First-principles data

compound & space group & system & theory & remark & γ$_{surf}$ [J/m2] \\
\hline
tetragonal YbRu$_2$Si$_2$ & I4/mmm & (100) surface plane, 6.2 Å thin film & PET-OMat-S (machine-learned potential) & - & 2.21 \\
rhombohedral Ba$_2$NiP & R3m & (11-20) surface plane, 8.2 Å thin film & rev-vdW-DF2 & doubtful: it includes the strain energy of another functional's geometry & 0.57 \\
monoclinic Zr$_2$Ti$_3$Si$_4$ & P2$_1$/c & (010) surface plane, 6.8 Å thin film & TM & doubtful: it includes the strain energy of another functional's geometry & 2.77 \\
cubic TiV$_2$Ir & F-43m & (110) surface plane, 6.4 Å thin film & r2SCAN & - & 2.80 \\
orthorhombic Pb$_2$CdS$_3$ & Immm & (001) surface plane, 12.1 Å thin film & PBEsol & - & 0.38 \\
monoclinic ordered Ga$_{0.8}$Al$_{0.2}$P$_{0.6}$Sb$_{0.4}$ & Cm & (010) surface plane, 8.1 Å thin film & HSE06 & - & 0.64 \\
tetragonal Mg$_5$Pd$_4$In$_4$ & I4/m & (110) surface plane, 8.6 Å thin film & SevenNet-0 (machine-learned potential) & - & 0.46 \\
orthorhombic La$_2$Au$_4$Ag$_3$ & Fmmm & (001) surface plane, 7.2 Å thin film & r2SCAN & - & 0.85 \\
tetragonal TaNb$_2$Mo$_3$ & P4/mmm & (110) surface plane, 9.0 Å thin film & r2SCAN & - & 2.79 \\
monoclinic La$_3$Rh$_2$In$_3$ & C2/m & (010) surface plane, 4.8 Å thin film & HSEsol & doubtful: it includes the strain energy of another functional's geometry & 1.17 \\
orthorhombic CdHg$_2$Se$_2$Te & Cmc2$_1$ & (100) surface plane, 19.8 Å thin film & PBEsol & - & 0.16 \\
monoclinic Rb$_2$BaSn$_2$Se$_4$ & C2/m & (100) surface plane, 8.1 Å thin film & MS2 & doubtful: it includes the strain energy of another functional's geometry & 0.20 \\
rhombohedral K$_2$Na$_2$HgAs$_2$ & R-3m & (11-20) surface plane, 13.3 Å thin film & r2SCAN+D3(BJ)-ATM & - & 0.37 \\
monoclinic Ag$_5$Te$_2$Se & C2/c & (110) surface plane, 8.7 Å thin film & HSE06 & doubtful: it includes the strain energy of another functional's geometry & 0.07 \\
tetragonal Ta$_5$W$_3$ & P4/mmm & (110) surface plane, 6.8 Å thin film & HSE06 & doubtful: it includes the strain energy of another functional's geometry & 3.06 \\
orthorhombic Sc$_2$Ni$_2$Zn & Immm & (010) surface plane, 5.1 Å thin film & PBEsol & - & 1.93 \\
tetragonal InSn$_2$Te$_4$ & I-42d & (110) surface plane, 11.1 Å thin film & PBEsol & - & 0.23 \\
tetragonal CaPtCuGa$_2$ & P4/nmm & (100) surface plane, 4.3 Å thin film & PET-OMat-S (machine-learned potential) & - & 0.84 \\
monoclinic Mg$_3$PdZn & C2/m & (110) surface plane, 8.7 Å thin film & PBEsol & - & 0.93 \\
tetragonal MgHfZn & P4/nmm & (100) surface plane, 6.4 Å thin film & optB88-vdW & doubtful: it includes the strain energy of another functional's geometry & 1.41 \\
monoclinic InSbTe$_4$ & C2/m & (010) surface plane, 6.5 Å thin film & r2SCAN & doubtful: it includes the strain energy of another functional's geometry & 0.21 \\
tetragonal Fe$_2$HfF$_8$ & I-42m & (110) surface plane, 3.5 Å thin film & r2SCAN & - & 0.85 \\
rhombohedral ordered Cd$_{0.75}$Zn$_{0.25}$S$_{0.25}$Te$_{0.75}$ & R3m & (11-20) surface plane, 8.8 Å thin film & PBEsol & - & 0.25 \\
ZrNiCuSi2 & I-4m2 & (100) surface, 7.4 Å film & PBEsol & - & 2.35 \\